Compound	Symmetry	Case	Functional	Remark	Result
intermediate of the gas-phase silylation Pt(acac)2 + SiH2Cl2 → Pt(SiHCl2)(acac) + Hacac	-	singlet, whose only reacting bonds are the old Pt-O and the new Pt-Si; Hacac: acetylacetone (enol), acac: acetylacetonate	r2SCAN-D4//ωB97X-D3(BJ)	not checked against measurements	enthalpy at 298 K with respect to the infinitely separated reactants -78.2 kJ/mol
V_As defect in the vicinity of the interface between Al2O3 and the Ga-terminated (001) surface of GaAs	-	4.7 Å into the GaAs from interface 1, the upper cation-terminated (001) face of GaAs against Al2O3, at a site bonded to 4 Ga	HISS	one site in one model; the same calculation in HSE06 missed its lab check	E(+1/-1) − EV, with EV of GaAs 0.95 eV
AlAs	F-43m, #216	in biaxial tension in (110), equal strains in the plane, free along its normal	r2SCAN	-	dilatation (V − V0)/V0 at ε_biaxial = 0.8% 1.2 %; dilatation (V − V0)/V0 at ε_biaxial = 2% 3.0 %; dilatation (V − V0)/V0 at ε_biaxial = 4% 6.1 %; dilatation (V − V0)/V0 at ε_biaxial = 6% 9.5 %; dilatation (V − V0)/V0 at ε_biaxial = 8% 13.1 %; dilatation (V − V0)/V0 at ε_biaxial = 10% 16.8 %
Co atom inserted into amorphous Hf2Si2O5N2	-	charge +3, Fermi level at mid-gap, mean over cells' lowest sites	HSE06 on r2SCAN geometries	not checked against measurements; a learned potential made the glass; charge or spin leaves the guest in some cells	insertion energy relative to an isolated Co atom -1.16 eV
reaction 1/2 [Cu(iPr-amd)]2(g) + 1/2 H2O2(g) → Cu(s) + CH3CH(CH3)NC(CH3)NC(CH3)CH3(g) + H2O(g)	-	iPr-amd: N,N'-diisopropylacetamidinate	optB88-vdW//rev-vdW-DF2	this method missed its lab check, putting depositions too far uphill	electronic energy change of the reaction, ΔE -1.14 eV; ΔrG at 200 °C, pi = 1 bar for every gas -2.14 eV; ΔrG at 300 °C, pi = 1 bar for every gas -2.33 eV; ΔrG at 400 °C, pi = 1 bar for every gas -2.52 eV
C substituting for O, with F added, near the a-Al2O3/a-InGaZnO4 interface	-	2.8 Å into the amorphous InGaZnO4 from interface 1	r2SCAN	one site in one model; one charge is only metastable; the glass itself may hold the carrier; includes a wider rearrangement of the stack; an unsure charge correction; the same calculation in HSE06 missed its lab check	+5/+3 trap level above the valence band edge of amorphous InGaZnO4 1.63 eV
Si-site P complexed with H in the vicinity of the Si(001)–HfO2 interface	-	3.1 Å into the Si from interface 1, the upper (001) face of Si against HfO2	HSE06	one site in one model; its depth differs with its charge	net spin magnetic moment in charge state +1 1 μB; largest Hirshfeld-projected spin on any one atom, an Si atom, charge state +1 0.42 μB
a P vacancy near the interface of HfO2 on In-terminated InP(001)	-	4.9 Å into the InP from interface 2, the lower cation-terminated (001) face of InP against HfO2, at a site bonded to 4 In	r2SCAN	one site in one model; shallow levels aren't counted	most stable defect charge state with the Fermi energy at the valence-band maximum of InP 1 e; favored charge state under n-type-limit conditions, EF = EC of InP -1 e
bare θ-TaN(0001), ending in Ta	-	C atom (in C2H6Si; bonded to 3 H and Si) of reacted SiMe3Cl (split into C2H6Si (on Ta), CH3 (on Ta) and Cl (on Ta)), coverage 1.12 per nm²	PBEsol ΔSCF on r2SCAN+rVV10 geometries	its lab check passed, but had no case like this; the surface is metastable, as it has a lower form; other products may be lower	C 1s binding energy (referenced to the Fermi level, calibrated to one measured line) 284.14 eV
bilayer of GaSe-type Ga2SSe (Se-Ga-Ga-S from the bottom) on ZrS2 in AbC AbbA stacking	-	sites lettered from the bottom, anions in capitals, strained to a common lattice	rev-vdW-DF2	not checked against measurements	dipole potential step (upper vacuum relative to lower vacuum) -148.4 mV; in-plane rigid-layer mode frequency 18.1 cm^-1; interlayer breathing frequency ωLB in the rigid-layer model 34.2 cm^-1
a 4-atom Mn cluster on hydroxylated monoclinic HfO2(-111), with 2.3 terminal OH and 2.3 bridging OH per nm²	-	lowest form found, unreacted with the surface	r2SCAN+rVV10	this method missed its lab check; rests on an intact structure that is metastable against reacting with the surface	cluster binding energy per atom vs. separated adatoms on the surface (positive = bound) 0.59 eV; energy required to detach a single atom from the cluster onto the bare surface as an isolated adatom 0.96 eV; per-atom atomisation energy of the adsorbed cluster into gas-phase atoms, leaving the clean slab 1.95 eV; splitting energy into 2-atom + 2-atom adsorbed clusters 0.33 eV
the gas-phase dissociative electron attachment e⁻ + TiCp(NH2)2 → Ti(NH2)2 + Cp⁻	-	-	CCSD(T)//ωB97X-D3(BJ)	not checked against measurements	0 K thermochemical threshold energy 2.69 eV
gaseous MoO2Cl2(NMe3)	-	name: dichlorodioxo(trimethylamine)molybdenum	binary-encounter-Bethe (BEB) theory on G0W0 levels//ωB97X-D3(BJ)	not checked against measurements	σ_ion (total, electron impact, 100 eV) 24.9 Å²; σ_ion (total, electron impact, 200 eV) 20.1 Å²; σ_ion (total, electron impact, 500 eV) 11.9 Å²; σ_ion (total, electron impact, 1000 eV) 7.26 Å²
AsGa	-	complex of a substitutional O impurity at the As site and a substitutional Be impurity at the Ga site (OAs–BeGa), charge -1, spin 1/2, about Cs symmetry, nucleus: As with 4 Ga at 2.46 Å, 6.21 Å from the atom with the most spin, mean of 2 alike	HSE06	this charge is never the stable one; the isotropic part lacks core polarization; in a test radical the isotropic part was over 25% off the all-electron value	⁷⁵As isotropic hfcc 57.9 MHz; ⁷⁵As dipolar hyperfine coupling A_dip (A∥ = A_iso + 2A_dip) 5.29 MHz
B2Hf	P6/mmm, #191	interstitial Ni (Ni_i) diffusion	PBEsol on r2SCAN geometries	not checked against measurements	barrier to migration parallel to the (001) plane 1.74 eV; activation energy for migration in three dimensions 2.25 eV; energy cost of the true interstitial over the most stable form, where it replaces a host atom on its site 1.65 eV; activation energy for migration as a true interstitial, with no stop on a host atom's site 0.09 eV
a-InGaZnO (In:Ga:Zn = 1:1:2)	-	metal with a share of the trapped electrons at interstitial H (charge -1; with two electrons trapped on metals)	HSE06 on r2SCAN geometries	such values missed their lab check, which had only other elements; a learned potential made the glass; most sites may ionize in a larger cell; some sites aren't minima in HSE06; most sites include a lasting rearrangement of the glass; most sites are probably less stable than at charge +1	average magnitude of C_Q = e²qQ/h for ¹¹⁵In over the 5 sites with In–O coordination number 5 195 MHz
amorphous Ga-Zn-O with Ga:Zn = 1:5	-	O atom (bonded to 4 Zn; 4.00 Å from the defect) at interstitial H (charge +1; as a hydroxyl; nearest metals Zn at 2.4 Å, Ga at 2.5 Å, Zn at 2.6 Å, Zn at 2.6 Å and Zn at 2.8 Å)	r2SCAN	such values missed their lab check; a learned potential made the glass; includes a lasting rearrangement of the glass	nuclear quadrupole coupling constant C_Q of ¹⁷O -1.81 MHz; EFG asymmetry parameter η 0.53
Si–Si scission by aqueous NH4⁺/HF2⁻ in SiH2F-SiH3 (Si cluster model)	-	3 further explicit waters, etchant at 1 mol/L, its parts already together, associative path	LC-ωPBE-D3(BJ)/SMD//B3LYP-D4	this method missed its lab check; the change with temperature is unreliable	base-10 logarithm of the per-bond Eyring rate in s⁻¹ at 80 °C and a pre-associated etchant concentration of 1 mol L⁻¹ -1.6
amorphous SiO2 with one OH group to six Si (modelled as Si36O75H6)	-	reaction Si-O + H2S → Si-SH + H-O of one molecule with one Si-O bond, at one 1.61 Å bond picked as typical, with the attacked Si bonded to 4 O, and the leaving O to 2 Si at an angle of 156° to the bond	r2SCAN on r2SCAN+rVV10 geometries	the same calculation in r2SCAN+rVV10 missed its lab check on reaction energies; the glass is a bond-switching model	reaction energy relative to the gas-phase molecule and the pristine glass (negative = exothermic) 1.60 eV
bare (110)-oriented molybdenum surface	-	surface Mo atom (bonded to 10 Mo, and to N and Mo of the adsorbate; 0.1 Å above the adsorbate-free surface's top heavy atom; one of 2 alike) beside intact adsorbed Mo(NtBu)2(NMe2)2, coverage 0.65 per nm²	r2SCAN+rVV10	at best metastable, as a reacted form is lower	length of the shortest molybdenum–molybdenum bond 2.71 Å; d_max(Mo–Mo) 3.26 Å; Mo(surface)-N(adsorbate) bond distance 2.20 Å; d(Mo_surf–Mo_ads) 2.65 Å
the reaction Al(CH3CH(CH2)CH3)(Me-amd)* → Al(Me-amd)* + CH3CH(CH2)CH3* on Al/Cu-terminated θ-CuAl2(101)	-	Me-amd: N,N'-dimethylacetamidinate	harmonic transition-state theory on RPBE//rev-vdW-DF2	-	log10 kf(200 °C) in s⁻¹ 8.4; log10 kf(300 °C) in s⁻¹ 9.3; log10 kf(400 °C) in s⁻¹ 9.9; log10 of the reverse rate coefficient in s⁻¹ per surface site at 300 °C, for unit coverages of the reacting species 10.1
5-atom niobium nucleus on the surface of monolayer MoTe2	-	lowest form found, unreacted with the surface	r2SCAN+rVV10	this method missed its lab check; rests on an intact structure that is metastable against reacting with the surface	cluster binding energy per atom vs. separated adatoms on the surface (positive = bound) 2.07 eV; energy required to detach a single atom from the cluster onto the bare surface as an isolated adatom 3.26 eV; splitting energy into 3-atom + 2-atom adsorbed clusters 4.50 eV
anatase O2Ti	I4_1/amd, #141	substitutional Sc impurity at the Ti site (ScTi), net spin 0 μB at charge +1 and 1 μB at charge 0	HISS	the same atoms are lower as another defect; the spin is unsure; may be a broken-symmetry spin state; such values missed their lab check	spectral width of the emission at T = 0 K (e⁻ capture, initial q = +1) 0.65 eV
Al(C2H5)3* → Al(C2H5)2* + C2H5* on CH2CHCH2-precovered (2.9 nm⁻²) Al/Ir-terminated IrAl(110)	-	1.02 nm² cell	optB88-vdW//rev-vdW-DF2	the same calculation in rev-vdW-DF2 missed its lab check on clean surfaces' barriers; an adsorbed state may be short-lived; it may split as it lands; the barrier may be too high, as the path starts above the reactants' lowest state; the layer rearranges into a higher form than its reference, and a lower one may exist; no saddle was found on the path	peak energy of the proposed reaction pathway with respect to the adsorbed reactant 1.25 eV